Computed values

evGW0 from r2SCAN run on orthorhombic BaMgH2F2 in Cmc2_1, orthorhombic finished: minimum direct band gap (evGW0) = 5.69 eV